Computed values

When F6 Na1 Ru1 (space group R-3, #148) (+1% (0001) biaxial strain) is calculated with PET-OMat-S (machine-learned potential) (remark: doubtful: it relaxed to a cell whose proportions differ from the given one's by over 8%), the cell volume per atom is 17.3 Å³ per atom. We ran DFT-HSE06 on Mg4 N6 Nb1 Ta1 (space group C2, #5) and found that its cell volume per atom is 12.2 Å³ per atom.